First-principles data

| Compound | Space group | System | Functional | Largest spin moment on one atom [μB] |
|---|---|---|---|---|
| intermetallic Gd2Cd3Bi4 | Cmce | - | PBE+U | 7.000 |
| lanthanum cobalt tin oxide La2CoSnO6 | Fm-3m | at 10 GPa | HSE06 | 0.819 |
| Ni3SO6 | R3 | spins alternating (10-10) planes | r2SCAN | 1.604 |
| sodium cobalt chromium oxide NaCoCrO4 | Pmmn | - | r2SCAN | 2.310 |